Calculated properties

[r²SCAN, from the Fermi surface] ordered W0.25Mo0.75 (Fm-3m): average plasma frequency = 7.37 eV
[r²SCAN, from the Fermi surface] Ti4NbIn3 (P4/mmm): average plasma frequency = 2.00 eV
[r²SCAN, from the Fermi surface] SrCoGa4 (Pmma): average plasma frequency = 3.70 eV
[r²SCAN, from the Fermi surface] MoAl4 (Cmmm): average plasma frequency = 5.15 eV
[r²SCAN, from the Fermi surface] Sr3In4Al2 (Cm): average plasma frequency = 2.56 eV
[r²SCAN, from the Fermi surface] HfGe2 (Cmcm): average plasma frequency = 3.82 eV
[r²SCAN, from the Fermi surface] Ni3PdSi4 (P21/m): average plasma frequency = 4.99 eV
[r²SCAN, from the Fermi surface] RaRhP (P213): average plasma frequency = 2.26 eV
[r²SCAN+rVV10, from the Fermi surface] MgSb2 (Immm): average plasma frequency = 5.41 eV
[r²SCAN, from the Fermi surface] In4SbS8 (F-43m): average plasma frequency = 2.05 eV
[r²SCAN, from the Fermi surface] Y4Ni3Ge (Pmm2): average plasma frequency = 2.91 eV
[r²SCAN, from the Fermi surface] Nb2SnC MAX phase: average plasma frequency = 5.43 eV
[r²SCAN, from the Fermi surface] Ca2Pd3Ge (R-3m): average plasma frequency = 4.17 eV
[r²SCAN, from the Fermi surface] TaAu3 (Pm-3m): average plasma frequency = 2.46 eV
[r²SCAN+rVV10, from the Fermi surface] CdBi2 (Pnnm): average plasma frequency = 5.91 eV
[r²SCAN+rVV10, from the Fermi surface] BaTi4Se8 (R-3m): average plasma frequency = 1.73 eV
[r²SCAN+rVV10, from the Fermi surface] TlHfSe2 (R-3m): average plasma frequency = 3.97 eV
[r²SCAN, from the Fermi surface] Pd4Al (I4/m): average plasma frequency = 4.62 eV
[r²SCAN+rVV10, from the Fermi surface] BaPd2Cd (Pmmn): average plasma frequency = 4.00 eV
[r²SCAN, from the Fermi surface] Y3C2 (P-3m1): average plasma frequency = 2.15 eV
[r²SCAN, from the Fermi surface] ZrTi2Sb (Cmcm): average plasma frequency = 3.11 eV
[r²SCAN, from the Fermi surface] 3R-CaGe2 (R-3m): average plasma frequency = 1.87 eV
[r²SCAN+rVV10, from the Fermi surface] SbSe2 (P-3m1): average plasma frequency = 3.77 eV
[r²SCAN, from the Fermi surface] LiHf3N4 (I4/mmm): average plasma frequency = 5.00 eV
[r²SCAN+rVV10, from the Fermi surface] Li3AgGe (Cmcm): average plasma frequency = 4.84 eV
[r²SCAN, from the Fermi surface] ordered Mg2In2.5Al0.5 (P4/m): average plasma frequency = 7.80 eV
[r²SCAN, from the Fermi surface] Sc2PdGe (Fm-3m): average plasma frequency = 4.19 eV
[r²SCAN, from the Fermi surface] Ti3Nb2Mo (P21/m): average plasma frequency = 3.53 eV
[r²SCAN+rVV10, from the Fermi surface] Cs2BiHgBr6 (Fm-3m): average plasma frequency = 2.49 eV
[r²SCAN+rVV10, from the Fermi surface] CaBi2 (Cmcm): average plasma frequency = 4.95 eV
[r²SCAN, from the Fermi surface] TiO (P-62m): average plasma frequency = 1.91 eV
[r²SCAN, from the Fermi surface] Zr3InH2 (Ama2): average plasma frequency = 3.22 eV